Calculated properties

Calculations on In2SeTe (GaSe structure) bilayer, layers ordered Te-In-In-Se then Se-In-In-Te going up, under AbbA BccB → AbbA CaaC sliding (sites labeled bottom to top, uppercase for anions and lowercase for cations) with r2SCAN+rVV10 (remark: this method missed its lab check) yield a width of a shear domain wall (Frenkel-Kontorova model) of 3.24 nm.
With DFT (LDA), we obtain for bilayer GaSe (parallel, AbbA BccB → AbbA CaaC sliding) (+4% equibiaxial strain, bottom-up stacking notation, uppercase anions) (remark: the same calculation in r2SCAN+rVV10 missed its lab check) a width of a shear domain wall (Frenkel-Kontorova model) of 3.53 nm.
With r2SCAN+rVV10, we obtain for a bilayer of WSSe (S-W-Se from the bottom) on WSSe (Se-W-S from the bottom) sliding from AbA BcB to AbA CaC stacking (under a vertical pressure of 1 GPa, sites lettered from the bottom, anions in capitals) (remark: this method missed its lab check) a width of a shear domain wall (Frenkel-Kontorova model) of 3.68 nm.
With optB86b-vdW, we obtain for a parallel bilayer of WSi2N4 sliding from AbBcBbA BcCaCcB to AbBcBbA CaAbAaC stacking (P_⊥ = 1 GPa, sites bottom → top, anions uppercase) (remark: the same calculation in r2SCAN+rVV10 missed its lab check) a width of a shear domain wall (Frenkel-Kontorova model) of 6.47 nm.